Within mBEEF, V substituting for Ge in alpha-quartz GeO2 [P3121] (1 in 9) (remark: doubtful: it includes the strain energy of another functional's geometry) is found to have a substitution energy of -1.6 eV.

ScSbO₃ [R3m, no. 160] was studied in r²SCAN (remark: doubtful), where its hole mass (harmonic mean over directions) equals 1.752 m_e.

Within PBEsol, a neutral vacant silicon site in Ba₃Ga₄Si₂ [C2/m, no. 12] (27-atom supercell, referenced to the pure elements) is found to have a formation energy of 1.9 eV.

Se substituting for Te (3-fold site) in KHTe [P1] (16.7% Se) was studied in PBEsol (remark: doubtful: differences from other cells or methods may come from unequal k-meshes, smearings or other settings), where its change in volume per atom equals -4.260 %.

Within r²SCAN, a substitutional indium impurity at the mercury site in ordered Hg₀.₅Zn₀.₅O [I4̄2d, no. 122] (1 in every 8 substituted) is found to have a substitution energy of -3.2 eV.

A (101̄1)-cut slab of Ta₆Mo (approximately 8 Å thick, {653} in cubic notation, with niobium replacing the outermost tantalum) was studied in HSE12s, where its calculated band gap equals 0.0 eV.

Within r²SCAN, SnC3Si12 [Fmm2] is found to have a formation energy of 0.3 eV/atom.

A substitutional gallium impurity at the gold site in CrPt₆Au [P4/mmm, no. 123] (1 in every 4 substituted) was studied in PBEsol, where its density of states within about 0.4 eV of the Fermi level equals 1.037 states/eV per atom, its spin polarisation near the Fermi level equals 33.08 % and its largest spin moment on one atom equals 2.303 μB.

A (001)-cut slab of Fe₂Pt (≈11 Å thick, Fe → Cu substitution at the outermost Fe sites) was studied in HSE06 (remark: doubtful), where its density of states within about 0.2 eV of the Fermi level equals 0.271 states/eV per atom and its spin polarisation near the Fermi level equals -18.25 %.

Within r²SCAN, the (112̄0) LaPdP surface [P6₃/mmc, no. 194] (6.3 Å thick) is found to have an electron affinity of 3.4 eV.

Within rVV10, a two-dimensional (2D) nanosheet of HfZrS₂Se₂ [Pm, no. 6] (1-layer slab) is found to have an ionization energy of 5.9 eV.

Within HSE06, a substitutional magnesium impurity at the titanium site in MnTiVSe₄ [P1, no. 1] (1 in every 4 substituted) is found to have a substitution energy of 1.1 eV.